Simulation summary

## Co2HfSi2 (I4/mmm), Na substituting for Hf, 1 in 5
r2SCAN+SOC results
density of states within about 0.4 eV of the Fermi level: 0.441 states/eV per atom

## A15 V3Sb (Pm-3n), As substituting for Sb, 1 in 8
r2SCAN+D3(BJ)+SOC results
density of states within about 0.4 eV of the Fermi level: 0.679 states/eV per atom

## Cu2HgGeSe2Te2 (#5), I dopant on a Te site, site fraction 1/8
HSE12 results
density of states within about 0.4 eV of the Fermi level: 0.089 states/eV per atom

## CaAl4 (#139), Cd dopant on a Ca site, site fraction 1/9
r2SCAN results
density of states within about 0.4 eV of the Fermi level: 0.311 states/eV per atom